Calculated properties

When Sn₃SO₆ [P2₁/m] is calculated with DFT (PBEsol) (remark: doubtful: it includes the strain energy of another functional's geometry), the ΔEf is -1.38 eV per atom.
When Ag₂AuSn [Pm] is calculated with r2SCAN meta-GGA (remark: doubtful: it includes the strain energy of another functional's geometry), the ΔEf is -0.02 eV per atom.
We ran DFT (PBEsol) on ScBa₂TaO₆ [Pmm2] (remark: doubtful: it includes the strain energy of another functional's geometry) and found that its ΔEf is -3.20 eV per atom.
We ran DFT (PBE) on Pb₂Zr₂Ni₃O₈ [I4/mmm] (remark: doubtful: it includes the strain energy of another functional's geometry) and found that its ΔEf is -1.55 eV per atom.
When CdVAsO6 [P-1] is calculated with DFT (PBEsol), the ΔEf is -1.61 eV per atom.
When LuSr₂VO₆ [P4/mmm] is calculated with TPSS (remark: doubtful: it includes the strain energy of another functional's geometry), the ΔEf is -2.87 eV per atom.
Experiment gives ZrSi (FeB type, Pnma) a formation enthalpy of -37 kcal/mol (298 K). We ran DFT-LDA on ZrSi [Fm3̄m] and found that its ΔEf is -0.76 eV per atom.
We ran TPSS on GeSc₂Se₂Te₂ [I4̄m2] (remark: doubtful: it includes the strain energy of another functional's geometry) and found that its ΔEf is -1.05 eV per atom.
When YCoS₃ [Pm3̄m] is calculated with DFT (PBE) (remark: doubtful: it includes the strain energy of another functional's geometry), the ΔEf is -0.72 eV per atom.
We ran SevenNet-l3i5 (machine-learned potential) on Sn2CSe6 [C222] (remark: doubtful: it relaxed to a cell whose proportions differ from the given one's by over 8%) and found that its ΔEf is 0.20 eV per atom.
When ZrMoN₂ [P6̄m2] is calculated with DFT (PBEsol), the ΔEf is -1.09 eV per atom.
We ran BLYP on CuCrTiSe₄ [Ima2] (remark: doubtful: it includes the strain energy of another functional's geometry) and found that its ΔEf is -0.74 eV per atom.